- CC(O)CCO_ad → 2 CCO_ad on Mo(321): harmonic transition-state theory on rev-vdW-DF2 (remark: this method missed its lab check on barriers) log10 of the forward rate constant in s⁻¹ (200 °C) 3.0, log10 of the forward rate constant in s⁻¹ (300 °C) 4.9, log10 of the forward rate constant in s⁻¹ (400 °C) 6.3, log10 of the backward rate constant in s⁻¹ (300 °C, per site at unit coverages) 0.4
- the reaction SiBr* + H* → HBr* + Si* on Si-terminated TiSi(210) (axes b < c < a): harmonic transition-state theory on optB88-vdW//rev-vdW-DF2 (remark: the same calculation in rev-vdW-DF2 missed its lab check on barriers; only an estimate, as no saddle converged) log10 of the forward rate constant in s⁻¹ (200 °C, per site at unit coverages) 1.0, log10 of the forward rate constant in s⁻¹ (300 °C, per site at unit coverages) 3.3, log10 of the forward rate constant in s⁻¹ (400 °C, per site at unit coverages) 4.9, log10 of the backward rate constant in s⁻¹ (300 °C, per site at unit coverages) 11.8
- the reaction CH3CH2CHCH2* → CH3CHCHCH2* + H* on Rh(211): harmonic transition-state theory on optB88-vdW//rev-vdW-DF2 (remark: the same calculation in rev-vdW-DF2 missed its lab check on barriers) log10 of the forward rate constant in s⁻¹ (200 °C) 12.3, log10 of the forward rate constant in s⁻¹ (300 °C) 12.4, log10 of the forward rate constant in s⁻¹ (400 °C) 12.5, log10 of the backward rate constant in s⁻¹ (300 °C, per site at unit coverages) 6.4, log10 of the reaction probability per collision from the gas (300 °C) 0.0
- the reaction Co(CH3NC(CH2)NCH3)(Me-amd)* → Co(Me-amd)* + CH3NC(CH2)NCH3* on Si-terminated CoSi2(111), Me-amd: N,N'-dimethylacetamidinate: harmonic transition-state theory on r²SCAN+rVV10//rev-vdW-DF2 (remark: the same calculation in rev-vdW-DF2 missed its lab check on barriers; the barrier may be too low, as DFT didn't follow the whole path) log10 of the forward rate constant in s⁻¹ (200 °C) 4.3, log10 of the forward rate constant in s⁻¹ (300 °C) 6.1, log10 of the forward rate constant in s⁻¹ (400 °C) 7.4, log10 of the backward rate constant in s⁻¹ (300 °C, per site at unit coverages) 0.3
- reaction Ir(MeCp)(chd)* → Ir(cyclo[C(CH2)CHCHCHCH])(chd)* + H* on Ir(111) precovered with 5.6 NH per nm², 1.61 nm² cell, chd: 1,3-cyclohexadiene: harmonic transition-state theory on RPBE//rev-vdW-DF2 (remark: the layer has a lower arrangement that the search missed; the barrier may be too high, as the path starts above the reactants' lowest state; the search may have missed a lower arrangement of the layer; may be too fast, as any rise to the separated fragments isn't counted; the reactant is unbound in this method, so this means little) log10 of the forward rate constant in s⁻¹ (200 °C) -0.4, log10 of the forward rate constant in s⁻¹ (300 °C) 1.9, log10 of the forward rate constant in s⁻¹ (400 °C) 3.5
- the reaction Al(C2H5)Cl* → Al(C2H5)* + Cl* on Al-terminated γ-TiAl(110): harmonic transition-state theory on r²SCAN+rVV10//rev-vdW-DF2 (remark: the same calculation in rev-vdW-DF2 missed its lab check on barriers; the slab's lower magnetic state isn't used) log10 of the forward rate constant in s⁻¹ (200 °C) 10.3, log10 of the forward rate constant in s⁻¹ (300 °C) 10.7, log10 of the forward rate constant in s⁻¹ (400 °C) 11.0, log10 of the backward rate constant in s⁻¹ (300 °C, per site at unit coverages) 11.9
- CH$_3$NH$_2$(ads) → CH$_2$NH$_2$(ads) + H(ads) on the Ru(10$\bar{1}$1) surface: harmonic transition-state theory on r²SCAN+rVV10//rev-vdW-DF2 (remark: the same calculation in rev-vdW-DF2 missed its lab check on barriers) log10 of the forward rate constant in s⁻¹ (200 °C) 7.4, log10 of the forward rate constant in s⁻¹ (300 °C) 8.2, log10 of the forward rate constant in s⁻¹ (400 °C) 8.8, log10 of the backward rate constant in s⁻¹ (300 °C, per site at unit coverages) 3.3, log10 of the reaction probability per collision from the gas (300 °C) 0.0
- elementary step cyclo[C(CH$_2$CH$_3$)CH$_2$CH$_2$CH$_2$CH$_2$]* ⟶ cyclo[C(CH$_2$CH$_3$)CH$_2$CH$_2$CH$_2$CH]* + H* on the Ni-terminated (100) facet of δ-Ni$_2$Si in the cell setting b < a < c: harmonic transition-state theory on rev-vdW-DF2 (remark: this method missed its lab check on barriers) log10 of the forward rate constant in s⁻¹ (200 °C) 13.0, log10 of the forward rate constant in s⁻¹ (300 °C) 13.1, log10 of the forward rate constant in s⁻¹ (400 °C) 13.1, log10 of the backward rate constant in s⁻¹ (300 °C, per site at unit coverages) 8.7
- the reaction COOH* → CO2* + H* on Si-terminated C54-TiSi2(111): harmonic transition-state theory on optB88-vdW//rev-vdW-DF2 (remark: the same calculation in rev-vdW-DF2 missed its lab check on barriers) log10 of the forward rate constant in s⁻¹ (200 °C) 6.2, log10 of the forward rate constant in s⁻¹ (300 °C) 7.4, log10 of the forward rate constant in s⁻¹ (400 °C) 8.3, log10 of the backward rate constant in s⁻¹ (300 °C, per site at unit coverages) 1.9
- CH$_3$NH$_2$_ads → CH$_3$NH_ads + H_ads on aluminum-terminated theta-phase CuAl$_2$(001): harmonic transition-state theory on r²SCAN+rVV10//rev-vdW-DF2 (remark: the same calculation in rev-vdW-DF2 missed its lab check on barriers) log10 of the forward rate constant in s⁻¹ (200 °C) 5.2, log10 of the forward rate constant in s⁻¹ (300 °C) 6.6, log10 of the forward rate constant in s⁻¹ (400 °C) 7.6, log10 of the backward rate constant in s⁻¹ (300 °C, per site at unit coverages) 2.3, log10 of the reaction probability per collision from the gas (300 °C) -0.2
- Hf(NH)Br* → Hf(NH)* + Br* on Hf/N-terminated HfN(100): harmonic transition-state theory on RPBE//rev-vdW-DF2 (remark: the program warned about an electronic state) log10 of the forward rate constant in s⁻¹ (200 °C) 3.7, log10 of the forward rate constant in s⁻¹ (300 °C) 5.2, log10 of the forward rate constant in s⁻¹ (400 °C) 6.3, log10 of the backward rate constant in s⁻¹ (300 °C, per site at unit coverages) 10.6
- the reaction CH3C(CH3)O* → CH3CCH3* + O* on N/Ti-terminated TiN(100): harmonic transition-state theory on optB88-vdW//rev-vdW-DF2 (remark: the same calculation in rev-vdW-DF2 missed its lab check on barriers) log10 of the forward rate constant in s⁻¹ (200 °C) 6.2, log10 of the forward rate constant in s⁻¹ (300 °C) 7.5, log10 of the forward rate constant in s⁻¹ (400 °C) 8.4, log10 of the backward rate constant in s⁻¹ (300 °C, per site at unit coverages) 11.6, log10 of the reaction probability per collision from the gas (300 °C) -1.3
- the reaction BCl3* → BCl2* + Cl* on Cu(111): harmonic transition-state theory on optB88-vdW//rev-vdW-DF2 (remark: the same calculation in rev-vdW-DF2 missed its lab check on barriers) log10 of the forward rate constant in s⁻¹ (200 °C) 11.2, log10 of the forward rate constant in s⁻¹ (300 °C) 11.5, log10 of the forward rate constant in s⁻¹ (400 °C) 11.7, log10 of the backward rate constant in s⁻¹ (300 °C, per site at unit coverages) 8.4, log10 of the reaction probability per collision from the gas (300 °C) -1.2
- the reaction CH3CCH* → CH3CC* + H* on Co(0001): harmonic transition-state theory on RPBE//rev-vdW-DF2 log10 of the forward rate constant in s⁻¹ (200 °C) 4.2, log10 of the forward rate constant in s⁻¹ (300 °C) 5.8, log10 of the forward rate constant in s⁻¹ (400 °C) 7.0, log10 of the backward rate constant in s⁻¹ (300 °C, per site at unit coverages) 7.4, log10 of the reaction probability per collision from the gas (300 °C) 0.0
- the reaction SiF4* → SiF3* + F* on Ni/Si-terminated NiSi(111): harmonic transition-state theory on optB88-vdW//rev-vdW-DF2 (remark: the same calculation in rev-vdW-DF2 missed its lab check on barriers) log10 of the forward rate constant in s⁻¹ (200 °C) 4.4, log10 of the forward rate constant in s⁻¹ (300 °C) 5.7, log10 of the forward rate constant in s⁻¹ (400 °C) 6.6, log10 of the backward rate constant in s⁻¹ (300 °C, per site at unit coverages) -3.1, log10 of the reaction probability per collision from the gas (300 °C) -6.8
- elementary step SiH$_4$* → SiH$_3$* + H* on the Si-terminated (011) surface of PtSi (axes b < a < c): harmonic transition-state theory on rev-vdW-DF2 (remark: this method missed its lab check on barriers) log10 of the forward rate constant in s⁻¹ (200 °C) 7.7, log10 of the forward rate constant in s⁻¹ (300 °C) 8.3, log10 of the forward rate constant in s⁻¹ (400 °C) 8.8, log10 of the backward rate constant in s⁻¹ (300 °C, per site at unit coverages) -1.8, log10 of the reaction probability per collision from the gas (300 °C) -3.6